Q: What does HSE06 give for calcium platinum silicide (Ca2Pt3Si) (space group P6_3/mmc)?
A: The calculated band gap is 0.00 eV.

Q: What does r2SCAN+U give for potassium cobalt fluoride (K4Co3F12) (space group C2/m)?
A: The calculated band gap is 1.45 eV.